Simulation summary

* N,N'-diisopropylformamidine adsorbed on bare Cu(111), molecular adsorbate, areal density 0.67 nm⁻²: rev-vdW-DF2 (remark: the same calculation in r2SCAN+rVV10 missed its lab check) adsorbate binding energy E$_{b}$ (more negative = stronger binding) -1.28 eV
* an extra Ge atom in hydrogenated amorphous silicon carbonitride (SiCN:H) with 39% H, Fermi level at mid-gap: DD-PBE0 on r2SCAN geometries (remark: not checked against measurements; the glass is a bond-switching model; no lower charge was tried) energetically favored charge state 0.00 e
* ditantalum nitride (Ta$_{2}$N) (P$\bar{3}$1m, #162), O bound to the N vacancy, energetically preferred N site, 6 Ta in the coordination shell of O: DFT (r2SCAN) q$_{Bader}$(O) -1.42 e, oxygen atomic volume V from Bader partitioning 8.8 Å3
* the gas-phase dissociative ionization e⁻ + Sn(NH2)2 → Sn(NH2) + NH2⁺ + 2 e⁻: CCSD(T)//ωB97X-D3(BJ) (remark: not checked against measurements) thermodynamic threshold energy at 0 K 14.36 eV
* titanium monocarbide (TiC) (Fm$\bar{3}$m, #225), cobalt diffusing by the vacancy mechanism, replacing carbon, with a carbon-site vacancy as its partner: DFT (r2SCAN) (remark: not checked against measurements) impurity–vacancy binding energy (positive if attractive) 0.21 eV
* gaseous Nb(OEt)2, name: diethoxoniobium: binary-encounter-Bethe (BEB) theory on Hartree-Fock orbitals with an ωB97M-V threshold (remark: not checked against measurements; Hartree-Fock's electronic state may differ from DFT's) peak electron-impact total ionization cross section (TICS) 18.9 Å², position of the maximum in the electron ionisation cross-section 78 eV
* gas-phase reaction Ge2H6 → GeH(GeH3) + H2: CCSD(T)//PBE0-D3(BJ) (remark: not checked against measurements) reaction enthalpy change, ΔH$_{rxn}$ (298 K) 157.0 kJ mol⁻¹
* reaction AsO$_{2}$F(g) + e⁻ → AsOF⁺(g) + O(g) + 2e⁻: r2SCAN-D4//ωB97X-D3(BJ) (remark: not checked against measurements) thermodynamic threshold energy at 0 K 14.02 eV
* gas-phase reaction Ir(EtCp)(cod) → IrH(cod) + cyclo[C(CHCH3)CHCHCHCH], cod: 1,5-cyclooctadiene: RPBE//PBE0-D3(BJ) (remark: the same calculation in ωB97M-V missed its lab check on main-group barriers) activation enthalpy at 298 K (one step) 282.5 kJ mol⁻¹
* the aqueous cleavage of the In-P bond of In(OH)2(H2O)-PH2 (a cluster model of InP) by HF, no further explicit waters, etchant at 1 mol/L, a path on which the metal first binds the new group: PBE0-D3(BJ)/SMD//B3LYP-D4 (remark: this method missed its lab check; includes the metal's uptake of water; the metal may hold too few waters) free energy of the product complex with respect to the isolated reactants at 25 °C 10.5 kJ mol⁻¹
* titanium mononitride (TiN) (Fm$\bar{3}$m, #225), randomly distributed Ti vacancies, 12% of Ti sites, equivalent to 5.8 per 100 total lattice sites: DFT-PBEsol shortest Ti–Ti distance 2.78 Å, d$_{min}$(Ti–N) 1.78 Å, shortest N–N distance 2.72 Å
* perovskite-structured SrHfO$_{3}$, monodomain P$\bar{1}$ phase under 0% (110) epitaxial strain, pseudocubic axes chosen so that a ≤ b, 0 K, lattice vectors fixed: r2SCAN+rVV10 with PBEsol's Born charges and ε∞ (remark: not checked against measurements) lowest principal value of the static dielectric constant κ 25.4, intermediate principal static dielectric constant 28.3, largest principal component of the total (electronic + ionic) static dielectric tensor 29.1